Calculated properties

Formula	Case	Theory	Remark	Result
fully dehydroxylated α-quartz SiO$_{2}$(0001) face with surface siloxane bridges	Si atom (in C3H9Si; bonded to 3 C, and to O of the surface) of the adsorbed product of the step SiMe3(NMe2) → SiMe3* + NMe2*, θ = 0.70 nm⁻²	r2SCAN ΔSCF on r2SCAN+rVV10 geometries	not checked against measurements; the product may have lower forms	Si 2p3/2 core-level shift relative to Si bonded to N and 3 C in gas-phase SiMe3(NMe2) 0.61 eV; Si 2p3/2 CLS, initial-state component, relative to Si bonded to N and 3 C in Me3SiNMe2(g) 1.14 eV; silicon 2p3/2 shift, final-state (screening) part, relative to Si bonded to N and 3 C in gaseous dimethylaminotrimethylsilane -0.53 eV
bare Ta(110)	Si atom (in H2Si2; bonded to H and Si, and to 4 Ta of the surface; one of 2 alike) of reacted Si2H6 (split into H2Si2 (on Ta) and 4 × H (on Ta)), coverage 0.81 per nm²	r2SCAN ΔSCF on r2SCAN+rVV10 geometries	not checked against measurements; other products may be lower	work-function-corrected Si 2p3/2 BE shift (adsorbate-free surface Φ added) relative to Si bonded to 3 H and Si in gas-phase Si$_{2}$H$_{6}$ -3.00 eV; initial-state component of the Si 2p3/2 binding-energy shift with respect to Si bonded to 3 H and another Si in the free Si$_{2}$H$_{6}$ molecule (vacuum-referenced by adding the adsorbate-free surface's work function) 0.45 eV; core-hole relaxation part of the work-function-corrected ΔE$_{B}$(Si 2p3/2) w.r.t. Si attached to 3 H and Si in gas-phase Si$_{2}$H$_{6}$ (adsorbate-free surface's φ added) -3.45 eV